Simulation summary

The reaction O-H* + MoCl5 → O-MoCl4* + HCl on amorphous TiO2 with 4.1 OH/nm² (surface cell area 1.46 nm², p = 10 Pa) was studied in transition-state theory on r²SCAN+rVV10 (remark: this method missed its lab check on sticking probabilities; includes a surface proton's move; one patch of a glass that a learned potential made; with estimated vibrations), where its Arrhenius activation energy of the reaction from the adsorbed state (250 °C) equals 0.54 eV, its log10 of the prefactor of the reaction from the adsorbed state in s⁻¹ (250 °C) equals 12.7 and its log10 of the rate constant of the reaction from the adsorbed state in s⁻¹ (250 °C) equals 7.5.
Within r²SCAN+rVV10, 2H-MoSe2 (P63/mmc) with As on 1.56% of the Se sites (5.0×10²⁰ cm⁻³) (bulk layered crystal, periodic array of neutral dopants, at the undoped r2SCAN+rVV10 lattice, site symmetry 3m) (remark: not checked against measurements) is found to have a mean nearest-neighbor distance of As of 2.538 Å, a displacement of As from the lattice site of 0.02 Å and a mean nearest-neighbor distance of the replaced atom in the undoped host of 2.530 Å.
Within DD-r²SCAN, Li on In's site in bixbyite In2O3 (space group Ia-3) (on the In site with 6 O neighbours at a mean 2.19 Å, net spin 1 μB at charge -1 and 0 μB at charge -2) (remark: one charge is never the lowest (negative U)) is found to have a mass-weighted displacement ΔQ between the charge states (-1/-2) of 3.19 amu^½ Å and a largest displacement of an atom between the charge states (-1/-2) of 0.19 Å.
Within transition-state theory on optB88-vdW//r²SCAN+rVV10, (tert-butylimido)tris(dimethylamido)tantalum adsorbed on a full inhibitor layer of aniline (bound by aniline → C6H6N* + ½ H2; 1.9 per nm²) on pristine Ru(0001) (slab cell with a surface area of 1.57 nm²) (remark: not checked against measurements; with estimated vibrations) is found to have a Arrhenius activation energy of molecular desorption (250 °C) of 1.15 eV, a log10 of the rate constant of molecular desorption in s⁻¹ (150 °C) of 6.0, a log10 of the rate constant of molecular desorption in s⁻¹ (250 °C) of 8.7 and a log10 of the rate constant of molecular desorption in s⁻¹ (350 °C) of 10.4.
Within RPBE-D3//r²SCAN+rVV10, SiHCl3 on β-Si3N4(0001) with surface coverages of 6.0 NH2/nm² and 6.0 NH/nm² (adsorbed without dissociation, 0.67/nm²) (remark: not checked against measurements) is found to have an adsorption energy (negative if bound) of -0.63 eV.
the reaction Ni(CH3N(CH3)CH2CHN(CH3)CH3)* → Ni* + CH3N(CH3)CH2CHN(CH3)CH3* on Ni-terminated δ-Ni2Si(100) (axes b < a < c) was studied in rev-vdW-DF2, where its Ni-N distance in the transition state (breaking bond) equals 2.95 Å, its magnitude of the transition state's imaginary frequency (rigid slab) equals 89 cm-1, its net Bader charge on the adsorbate in the transition state equals -0.10 e and its zero-point correction to the forward barrier equals -0.06 eV.
An O atom (neighbours Ga at 1.86 Å (which has 4 O), Zn at 2.03 Å (4 O), In at 2.14 Å (5 O), In at 2.38 Å (5 O); 2.5 Å from the defect) at interstitial H (charge -1; as H on metal; nearest metals In at 1.8 Å, In at 2.0 Å, In at 3.3 Å, Zn at 3.4 Å and Ga at 3.4 Å) in amorphous InGaZnO4 of low density (5.53 g/cm³) was studied in DFT-r2SCAN (remark: not checked against measurements; a learned potential made the glass; usually not the lowest form at this charge; without the cell's charged background, about 0.2 eV higher per unit of positive charge; with the core hole its sign may differ), where its initial-state O 1s binding-energy shift (relative to its element's mean in the defect-free film) equals -0.05 eV and its initial-state O 1s binding-energy shift (relative to the same atom without the defect) equals -0.55 eV.
the reaction SiCl(CH3)2* → SiClCH3* + CH3* on Cu(111) was studied in RPBE//rev-vdW-DF2, where its activation barrier from the adsorbed reactant equals 1.31 eV.
Within r²SCAN+rVV10, the band of the antisymmetric Si-N stretch of N bonded to two C and two Si (mixed with the skeletal bend at Si bonded to N and three O; motion of the slab's own bonds; one mode per cell) at the reacting site after the step Hf(NEtMe)4 → Hf(NEtMe)3* + NEtMe* on bare α-quartz SiO2(0001), closed by siloxane bridges (A_cell = 1.4 nm²) (remark: the product may have lower forms) is found to have a mean length of the stretching bonds of 1.869 Å and a Cartesian force constant between the bond's two atoms (along the bond) of 8.0 eV/Å².
Within DFT-r2SCAN, an O vacancy occupied by a single H atom in amorphous In-Ga-Zn-O (In:Ga:Zn = 5:1:6) (defect of charge 0, H–Zn/In/In bond distances 1.86/2.02/2.02 Å, distance from H to the closest O atom 2.70 Å) (remark: a learned potential made the glass) is found to have a Bader charge of H of -0.45 e.
Within dielectric-dependent range-separated hybrid r²SCAN, vacancy–substitutional complex V_Se–Mn_W in a freestanding 2H-WSe2 sheet (remark: such values missed their lab check) is found to have a transition level above valence band (-1/-2) of 2.58 eV, a transition level below conduction band (-1/-2) of 0.00 eV and a transition level relative to the vacuum level (-1/-2) of -3.19 eV.
Within ωB97M-V/SMD//B3LYP-D4, SiH2(NH2)(NHSiH3) + H2O → SiH2(OH)(NH2) + SiH3(NH2) (in water) (undissociated species, c = 1 mol/L, pure H2O as implicit solvent only) (remark: checked against only a few measurements) is found to have a Gibbs energy of reaction at 25 °C of -39.9 kJ/mol and an electronic energy of reaction of -24.2 kJ/mol.